Simulation summary

1. I6PbSn in R3: PET-OMAD-S+D3(BJ) (machine-learned potential) elastic stiffness c44 7.67 GPa, ν_H 0.313